| Compound | System | Theory | Remark | Initial-state Zn 1s core-level shift (CLS) from the mean Zn binding energy in the defect-free film [eV] | Zn 1s binding energy shift in the initial-state approximation, relative to the same atom without the defect [eV] |
|---|---|---|---|---|---|
| amorphous InGaZnO$_{4}$ quenched at 3 K/ps | Zn atom (bonded to 4 O; 3.27 Å from the defect) at interstitial H (charge +1; as a hydroxyl; nearest metals Zn at 2.5 Å, In at 2.6 Å, Ga at 2.9 Å, Zn at 2.9 Å and Zn at 3.1 Å) | r2SCAN | not checked against measurements; a learned potential made the glass; includes a lasting rearrangement of the glass; without the cell's charged background, about 0.2 eV higher per unit of positive charge; with the core hole its sign may differ | 0.22 | -0.07 |